Simulation summary

| Crystal | Space group | Case | Functional | Remark | Result |
|---|---|---|---|---|---|
| a 4-atom Cu cluster on Si(100)-(2×1), with one NH2 and one H on each dimer, and every NH2 on the same side of the row | - | lowest form found, unreacted with the surface | GGA-PBEsol | the same calculation in r2SCAN+rVV10 missed its lab check; an atom lies within the surface; includes the cost of raising sunken adatoms to the surface; rests on an intact structure that is metastable against reacting with the surface | −E_form per atom of the adsorbed cluster, relative to isolated adatoms (positive = stable) 0.46 eV |
| hexagonal gallium nitride | P6₃mc, no. 186 | O on N's site at the I2 stacking fault on (0001), charge state +1 | HSE06 on r2SCAN geometries | not checked against measurements | dopant segregation energy at the site closest to the fault plane, taken from the side of the polar fault with the lower dopant energy, negative values meaning segregation is favored 0.079 eV; minimum segregation energy over sites near the planar fault, for the side of the polar fault on which the defect has the lower energy, negative if bound to the fault -0.004 eV |
| aqueous cleavage of the Ti-N bond of Ti(NH2)3-NHTi(NH2)3 (a cluster model of a nitrogen-rich nitride of Ti) by HF | - | with 3 extra explicit water molecules and 1 M etchant, route where the new group first attaches to the metal | B3LYP-D4/C-PCM | this method missed its lab check; the metal has fewer neighbors than in many solids, so may react far more easily than its film; the metal may hold too few waters; ωB97M-V's barriers on metals are below measured ones; forms with a further bridge, which can be much lower, were left out | ΔG at 25 °C from the lower to the upper of the two points defining the ωB97M-V barrier 31.8 kJ mol⁻¹ |
| rock salt ZnO with Mg on 16.7% of the cation sites | - | stress-free, one quasi-random Zn40Mg8O48 cell | DFT-LDA | not checked against measurements | unit-cell parameter a 4.204 Å |